DFT results

tetragonal calcium disilicide / linear response in PBEsol / electron-phonon coupling parameter λ<sub>el</sub>-ph 0.42
PdS<sub>2</sub>V (space group #194) / r2SCAN / D<sub>calc</sub> 5.78 g/cm^3 / E<sub>compound</sub> − E<sub>competing</sub> phases 92 meV atom⁻¹ / energy of cohesion 4.50 eV per atom / DOS at the Fermi level 0.51 per eV per atom
BaI<sub>3</sub>Tl (space group #62), temperature: 250 / Boltzmann equation in PET-MAD, on a structure that the potential relaxed and DFT didn't / four-phonon scattering fraction for heat-carrying phonons at 250 K (BTE, MLIP) 10 % / MFP below which phonons contribute 50% of κ<sub>lat</sub> at 250 K (ML potential, BTE) 5.1 nm
Ir<sub>2</sub>LiZn<sub>2</sub> (space group #166) / r2SCAN+rVV10 / theoretical energy gap 0.0 eV
NaTl (space group Fd-3m) / r2SCAN / D<sub>calc</sub> 7.19 g/cm^3 / E<sub>compound</sub> − E<sub>competing</sub> phases -15 meV atom⁻¹ / energy of cohesion 1.75 eV per atom / DOS at the Fermi level 0.26 per eV per atom
Sr(BF4)2 (space group I4/m) / r2SCAN+rVV10 / wavenumber of the lowest optical phonon at the Γ point 61 1/cm / wavenumber of the highest vibrational mode at the Brillouin zone center with TO–LO splitting 1166 1/cm
GeMn<sub>2</sub>Rh<sub>4</sub>Sn (space group #166) / r2SCAN / largest atomic magnetic moment 3.91 Bohr magnetons / volume magnetization μ<sub>0M</sub> 1.01 T / unsigned degree of spin polarisation at E<sub>F</sub> 70 % / lowest energy among non-FM spin configurations, referenced to FM 32 meV per magnetic atom
FLi<sub>2</sub>NSr (space group #63) / r2SCAN+rVV10 / low-frequency dielectric constant 10